DFT results

According to DFT-HSE06, NaBeF3 (P21/c) has a calculated electronic band gap of 9.7 eV.
According to DFT-HSE06, Ag₃Tl₂KS₃ (P6₃/mmc) has a calculated electronic band gap of 0.9 eV.
At the r2SCAN+rVV10 level, MgAc₂Sb₄ (I4̄m2) shows a calculated electronic band gap of 0.0 eV.
At the DFT-HSE06 level, Ag2S4O13 (C2) shows a calculated electronic band gap of 4.7 eV.
At the DFT-HSE06 level, Au₃PtCs₅ (Aea2) shows a calculated electronic band gap of 1.9 eV.
According to DFT-r2SCAN, Lu2ZrWO8 (I-42m) has a calculated electronic band gap of 3.3 eV.
Experiment gives Sm2O3 (cubic, Ia-3) a band gap of 5.0 eV. At the DFT-HSE06 level, Sm₂O₃ (P6₃22) (remark: 4f levels left out) shows a calculated electronic band gap of 3.8 eV.
At the DFT-HSE06 level, BaHgO2 (P6322) shows a calculated electronic band gap of 3.8 eV.
At the r2SCAN+U level, CoBa₃O₃I₂ (P6̄m2) shows a calculated electronic band gap of 2.6 eV.
At the an optimally tuned hybrid with spin-orbit coupling level, AgBS2 (I-42d) shows a calculated electronic band gap of 3.2 eV.
According to r2SCAN+U, MnSr₂TeO₆ (I4/m) has a calculated electronic band gap of 1.7 eV.
At the DFT-HSE06 level, KNaCu4P2 (R3m) shows a calculated electronic band gap of 1.6 eV.
At the DFT-PBE level, MnKF₄ (I4̄) shows a calculated electronic band gap of 1.8 eV.
According to DFT-HSE06, Sr3N2Te (Pnma) has a calculated electronic band gap of 0.6 eV.
At the DFT-HSE06 level, K₃PO₄ (I4̄2m) shows a calculated electronic band gap of 5.4 eV.
At the rev-vdW-DF2 level, LiGeP (P63mc) shows a calculated electronic band gap of 0.4 eV.
According to DFT-HSE06, LaBe2H7 (Cm) has a calculated electronic band gap of 3.2 eV.
According to DD-r2SCANH with spin-orbit coupling, Ba₂NI (R3̄m) has a calculated electronic band gap of 2.4 eV.
At the r2SCAN+U+rVV10 level, NaMn₂O₄H (P1̄) shows a calculated electronic band gap of 1.8 eV.
According to DFT-HSE06, SrGeBr₄ (P2/m) has a calculated electronic band gap of 3.4 eV.
According to r2SCAN+rVV10, Hf₂SrBaO₆ (Imm2) has a calculated electronic band gap of 4.5 eV.
According to DFT-HSE06, NbTe₂IBr₅ (P1̄) has a calculated electronic band gap of 0.5 eV.
At the r2SCAN+U+rVV10 level, WMnI₅ (Cmme) shows a calculated electronic band gap of 2.8 eV.
According to DFT-HSE06, KAg3O2 (Ibam) has a calculated electronic band gap of 1.8 eV.